Formula & Symmetry & System & Theory & Fe acceptor level depth from the VBM or CBM, whichever is closer [eV] \\
\hline
Al₂SnO₅ & Cmcm & Fe_Al & derived from HSE06, and from the study of a defect (r2SCAN, against HSE06's band edges) & 0.77 \\